{"compound": "ScMnPt2", "space_group": "I4/mmm, no. 139", "system": "(100) surface plane, 6.1 Å film", "method": "SevenNet-l3i5 (machine-learned potential)", "surface formation energy [J m⁻²]": 1.44}
{"compound": "SrZnBiH", "space_group": "P3m1, no. 156", "system": "(11-20) surface plane, 6.7 Å film", "method": "r²SCAN+D4", "surface formation energy [J m⁻²]": 0.65}
{"compound": "SrPt3Si2", "space_group": "P63/mmc, no. 194", "system": "(10-10) surface plane, 10.9 Å film", "method": "SCAN+rVV10", "remark": "doubtful: it includes the strain energy of another functional's geometry", "surface formation energy [J m⁻²]": 1.88}
{"compound": "PtSeTe", "space_group": "P21/m, no. 11", "system": "(010) surface plane, 3.9 Å film", "method": "DFT (PBEsol)", "surface formation energy [J m⁻²]": 0.71}
{"compound": "Rb3BAs2", "space_group": "C2/c", "system": "(110) surface, 19.5 Å film", "method": "r²SCAN+D4+SOC", "remark": "doubtful: it includes the strain energy of another functional's geometry", "surface formation energy [J m⁻²]": 0.26}
{"compound": "MnSe2O5", "space_group": "C2/c, no. 15", "system": "(001) surface plane, 12.7 Å film", "method": "hybrid DFT (HSE06)", "surface formation energy [J m⁻²]": 0.16}
{"compound": "Sc2SbSe", "space_group": "P-6m2", "system": "(11-20) surface, 5.9 Å film", "method": "DFT (PBEsol)", "surface formation energy [J m⁻²]": 1.11}
{"compound": "Zr2Nb", "space_group": "P4/nmm, no. 129", "system": "(001) surface plane, 11.3 Å film", "method": "hybrid DFT (HSE06)", "remark": "doubtful: it includes the strain energy of another functional's geometry", "surface formation energy [J m⁻²]": 1.44}
{"compound": "Hf2PdSi2", "space_group": "Immm, no. 71", "system": "(100) surface plane, 3.8 Å film", "method": "DFT (r2SCAN)", "surface formation energy [J m⁻²]": 2.22}
{"compound": "YMnFeGe2", "space_group": "I-4m2, no. 119", "system": "(100) surface plane, 7.8 Å film", "method": "r²SCAN+rVV10", "remark": "doubtful: it includes the strain energy of another functional's geometry", "surface formation energy [J m⁻²]": 1.84}
{"compound": "TiTa2Nb2", "space_group": "C2/m, no. 12", "system": "(110) surface plane, 8.7 Å film", "method": "r²SCAN+SOC", "surface formation energy [J m⁻²]": 2.54}
{"compound": "Nb4WSi3", "space_group": "I4/mcm, no. 140", "system": "(101) surface plane, 4.5 Å film", "method": "DFT (PBEsol)", "surface formation energy [J m⁻²]": 2.53}